Computed values

RhNi4 (space group I4/mmm) (-2% biaxial strain in the (001) plane) was studied in GGA-PBEsol, where its average volume per atom equals 11 Å3/atom.

Within r²SCAN, BaTa$_2$S$_6$ (space group C2/m, no. 12) (+2% biaxial strain in the (100) plane, other dimensions held) is found to have an elastic strain energy of 6.353 meV per atom and a mean in-plane stress σ$_∥$ (positive = tensile) of 1.905 GPa.